Calculated properties

| crystal | system | method | remark | molecular E_ads, negative for exothermic adsorption [eV] |
|---|---|---|---|---|
| amorphous SiO2 with 4.1 × 10¹⁴ F atoms/cm² | methoxo(methyl)bis(methylcyclopentadienyl)hafnium adsorbed, slab cell with a surface area of 1.45 nm² | ωB97M-V//r2SCAN+rVV10 | not checked against measurements; one patch of a glass that a learned potential made; the adsorbed molecule has a nearly broken bond; the slab has a lower form | -1.07 |
| amorphous HfO2 with 6.7×10¹⁴ OH/cm² | trimethylindium adsorbed on a full inhibitor layer of aniline (bound by aniline + OH* → C6H6N* + H2O; 4.2 per nm²), slab cell with a surface area of 1.19 nm² | optB88-vdW//r2SCAN+rVV10 | not checked against measurements; one patch of a glass that a learned potential made | -0.74 |
| amorphous Al2O3 with 7.2 × 10¹⁴ F atoms/cm² | methoxo(methyl)bis(methylcyclopentadienyl)hafnium adsorbed, slab cell with a surface area of 2.22 nm² | rev-vdW-DF2//r2SCAN+rVV10 | not checked against measurements; one patch of a glass that a learned potential made; the slab has a lower form | -1.99 |
| bare tungsten(110) | MoCl5 adsorbed on a full inhibitor layer of benzenethiol (bound by PhSH → C6H5S* + ½ H2; 2.0 per nm²), slab cell with a surface area of 1.48 nm² | r2SCAN+rVV10 | not checked against measurements; the inhibitors move aside, over an unknown barrier | -4.11 |
| bare copper(111) | (ethylcyclopentadienyl)(pyrrolyl)ruthenium adsorbed on a full inhibitor layer of aniline (bound by aniline → C6H6N* + ½ H2; 5.4 per nm²), less one molecule per cell,, slab cell with a surface area of 1.48 nm² | r2SCAN+rVV10 | not checked against measurements | -0.60 |
| O-precovered Mo(110) (θ = 0.5 ML, threefold hollows, 2×1 structure) | bis(ethylcyclopentadienyl)ruthenium adsorbed on a full inhibitor layer of (dimethylamino)trimethylsilane (bound by SiMe3(NMe2) → SiC3H9* + C2H6N*; 1.1 per nm²), slab cell with a surface area of 1.82 nm² | rev-vdW-DF2//r2SCAN+rVV10 | not checked against measurements | -0.79 |
| amorphous Ta2O5 with 4.7 OH per nm² | (1,3-cyclohexadiene)(p-cymene)ruthenium adsorbed, 1.27 nm² cell | optB88-vdW//r2SCAN+rVV10 | not checked against measurements; one patch of a glass that a learned potential made; the slab has a lower form | -1.63 |
| hydroxylated monoclinic ZrO2(-111), with 4.5 bridging OH per nm² | tricarbonyl(trimethylenemethane)ruthenium adsorbed on a full inhibitor layer of ethanol (bound by EtOH + OH* → C2H5O* + H2O; 4.5 per nm²), 1.33 nm² cell | HSE06-D3(BJ)//r2SCAN+rVV10 | not checked against measurements | -0.57 |
| bare cubic TaN(100), distorted | tetrakis(ethylmethylamido)hafnium adsorbed, 1.54 nm² cell | optB88-vdW//r2SCAN+rVV10 | not checked against measurements; a structure isn't fully relaxed; its electronic state is in doubt; the ideal slab's distortion is peculiar to this cell | -3.44 |
| clean (100) surface of TiN | (cyclopentadienyl)indium adsorbed on a full inhibitor layer of butanethiol (bound by BuSH → C4H9S* + ½ H2; 5.6 per nm²), less one molecule per cell,, slab cell with a surface area of 1.78 nm² | optB88-vdW//r2SCAN+rVV10 | not checked against measurements; its electronic state is in doubt; the reference layer relaxed to a lower form | -0.51 |
| bare RuO2(110) | HfCl4 adsorbed, 1.18 nm² cell | RPBE//r2SCAN+rVV10 | not checked against measurements; its electronic state is in doubt; r2SCAN+rVV10's magnetism here may be an artefact | -1.09 |
| bare Pt(111) | tetrakis(dimethylamido)hafnium adsorbed on a full inhibitor layer of acetic acid (bound by AcOH → C2H3O2* + ½ H2; 7.2 per nm²), 1.67 nm² cell | optB88-vdW//r2SCAN+rVV10 | not checked against measurements | -0.73 |